Calculated properties

BaB4O7 (R32, no. 155) by r²SCAN → density 3.49 g/cc, decomposition energy ΔEd (compound minus competing phases) 110 meV/atom, energy of cohesion 6.59 eV atom⁻¹; vs experimental value: BaB4O7 (monoclinic, P21/c): density 3.57 g/cm³ (single crystal)
La2MnHfO6 (P21/c, no. 14) by r2SCAN+U → density 7.37 g/cc, decomposition energy ΔEd (compound minus competing phases) -2 meV/atom
Ga3SiAs3 (R3, no. 146) by r²SCAN → density 4.90 g/cc, decomposition energy ΔEd (compound minus competing phases) 41 meV/atom
ThMn3CoP12 (R-3) by r²SCAN → density 5.63 g/cc, decomposition energy ΔEd (compound minus competing phases) 49 meV/atom, energy of cohesion 4.14 eV atom⁻¹, electronic density of states at the Fermi level N(EF) 0.02 per eV per atom
Cs7Rb2AuO (Cmcm, no. 63) by r²SCAN → density 2.52 g/cc, decomposition energy ΔEd (compound minus competing phases) 47 meV/atom, energy of cohesion 1.49 eV atom⁻¹, electronic density of states at the Fermi level N(EF) 0.70 per eV per atom
BaHgGeSe4 (Ama2, no. 40) by r2SCAN+rVV10 → density 5.77 g/cc, decomposition energy ΔEd (compound minus competing phases) -9 meV/atom, energy of cohesion 3.50 eV atom⁻¹; vs experimental value: density 5.812 g/cm³ (orthorhombic, 153 K, X-ray density)
Hg (Immm, no. 71) by r²SCAN → density 12.54 g/cc, energy of cohesion 0.46 eV atom⁻¹, electronic density of states at the Fermi level N(EF) 0.223 per eV per atom; vs experimental value: Hg (solid, R-3m): density 14.193 g/cm³ (solid at melting point), cohesive energy 64.5 kJ/mol (0 K)
Tb12CuAl4 (Im-3m, no. 229) by r²SCAN → density 7.55 g/cc, electronic density of states at the Fermi level N(EF) 1.023 per eV per atom
Nb3TcSi8 (C222) by r²SCAN → density 5.86 g/cc, decomposition energy ΔEd (compound minus competing phases) 74 meV/atom, energy of cohesion 5.69 eV atom⁻¹, electronic density of states at the Fermi level N(EF) 0.26 per eV per atom
Ba2CuTeO6 (Cmc21) by r2SCAN+U → density 6.52 g/cc
Ca7Ge4Cl28 (P-1) by r2SCAN+rVV10 → density 2.26 g/cc, decomposition energy ΔEd (compound minus competing phases) 26 meV/atom, energy of cohesion 3.76 eV atom⁻¹
wurtzite CdTe (P63mc) by r²SCAN → density 5.65 g/cc, decomposition energy ΔEd (compound minus competing phases) -331 meV/atom, energy of cohesion 2.24 eV atom⁻¹; vs experimental value: density 5.9 g/cm³ (wurtzite, 300 K); CdTe (F-43m): cohesive energy 2.2 eV per atom
Sc2NbCo2 (Immm, no. 71) by r²SCAN → density 5.92 g/cc, decomposition energy ΔEd (compound minus competing phases) 125 meV/atom, energy of cohesion 4.90 eV atom⁻¹, electronic density of states at the Fermi level N(EF) 0.69 per eV per atom
LiMgCuSn (F-43m, no. 216) by r²SCAN → density 5.13 g/cc, decomposition energy ΔEd (compound minus competing phases) 140 meV/atom, energy of cohesion 2.75 eV atom⁻¹, electronic density of states at the Fermi level N(EF) 0.13 per eV per atom
In4P2Te3 (Imm2, no. 44) by r2SCAN+rVV10 → density 5.38 g/cc, decomposition energy ΔEd (compound minus competing phases) 17 meV/atom, energy of cohesion 3.17 eV atom⁻¹
Sc2B2N (R-3m, no. 166) by r²SCAN → density 3.94 g/cc, energy of cohesion 6.41 eV atom⁻¹, electronic density of states at the Fermi level N(EF) 0.239 per eV per atom
Mg2Pt3O8 (C2/m) by r²SCAN → density 8.37 g/cc, decomposition energy ΔEd (compound minus competing phases) 35 meV/atom, energy of cohesion 4.66 eV atom⁻¹
Mn2Fe3Ni3 (P-4m2, no. 115) by r²SCAN → density 7.84 g/cc, decomposition energy ΔEd (compound minus competing phases) 77 meV/atom, energy of cohesion 4.40 eV atom⁻¹, electronic density of states at the Fermi level N(EF) 0.52 per eV per atom
Tl4AgGaTe4 (I222, no. 23) by r²SCAN → density 7.18 g/cc, decomposition energy ΔEd (compound minus competing phases) 33 meV/atom, energy of cohesion 2.65 eV atom⁻¹
Ti3Se4 (P63/m) by r2SCAN+D4 → density 5.09 g/cc, decomposition energy ΔEd (compound minus competing phases) -19 meV/atom, electronic density of states at the Fermi level N(EF) 0.30 per eV per atom
KIr2O4 (P21/m, no. 11) by r²SCAN → density 7.74 g/cc, decomposition energy ΔEd (compound minus competing phases) 52 meV/atom, energy of cohesion 4.81 eV atom⁻¹, electronic density of states at the Fermi level N(EF) 0.57 per eV per atom
TlAgMn3Te4 (Ima2, no. 46) by r2SCAN+rVV10 → density 5.86 g/cc, decomposition energy ΔEd (compound minus competing phases) 17 meV/atom, energy of cohesion 3.32 eV atom⁻¹
Na6PdSc2O7 (P-1, no. 2) by r2SCAN+rVV10 → density 3.63 g/cc, decomposition energy ΔEd (compound minus competing phases) 63 meV/atom, energy of cohesion 4.65 eV atom⁻¹
BiInSe3 (R3m, no. 160) by r2SCAN+rVV10 → density 6.85 g/cc, decomposition energy ΔEd (compound minus competing phases) 4 meV/atom, energy of cohesion 3.21 eV atom⁻¹
kyanite (Al2SiO5) by r²SCAN → density 3.67 g/cc, decomposition energy ΔEd (compound minus competing phases) -6 meV/atom, energy of cohesion 6.46 eV atom⁻¹; vs experimental value: density 3.674 g/cm³ (kyanite, end-member composition)
Sc6Fe16Ga7 (Fm-3m) by r²SCAN → density 6.38 g/cc, decomposition energy ΔEd (compound minus competing phases) 98 meV/atom, energy of cohesion 4.30 eV atom⁻¹, electronic density of states at the Fermi level N(EF) 0.50 per eV per atom
Cs2Tl2PtSn2Te9 (Fmmm, no. 69) by r2SCAN+rVV10 → density 6.65 g/cc, decomposition energy ΔEd (compound minus competing phases) 44 meV/atom, energy of cohesion 3.11 eV atom⁻¹
ScHf4GaSb2 (I4/mcm, no. 140) by r2SCAN+rVV10 → density 10.92 g/cc, decomposition energy ΔEd (compound minus competing phases) 33 meV/atom, energy of cohesion 5.64 eV atom⁻¹, electronic density of states at the Fermi level N(EF) 0.36 per eV per atom
β-SnS (Cmcm, no. 63) by rev-vdW-DF2 → density 5.18 g/cc, decomposition energy ΔEd (compound minus competing phases) 11 meV/atom; vs experimental value: SnS (herzenbergite, Pnma): density 5.2 g/cm³ (from X-ray cell)
DyCuSi (P63/mmc, no. 194) by r²SCAN → density 7.65 g/cc, decomposition energy ΔEd (compound minus competing phases) -67 meV/atom, electronic density of states at the Fermi level N(EF) 0.37 per eV per atom
CdIn2S4 (P-42m) by r²SCAN → density 4.28 g/cc, energy of cohesion 3.30 eV atom⁻¹; vs experimental value: CdIn2S4 (spinel, Fd-3m): density 4.934 g/cm³ (X-ray density)
Sn2BiSb4 (R-3m) by r²SCAN → density 7.43 g/cc, decomposition energy ΔEd (compound minus competing phases) 78 meV/atom, energy of cohesion 2.65 eV atom⁻¹, electronic density of states at the Fermi level N(EF) 0.49 per eV per atom